Computed values

1. TaGe2 (space group P6222), compare: mixture: RPBE RPBE band gap 0.00 eV [observed: band gap = 0 eV (C40, a metal, no gap)]
2. PtTl2 (space group I4/mcm), compare: mixture: RPBE RPBE band gap 0.00 eV [observed: band gap = 0 eV (C16, a metal, no gap)]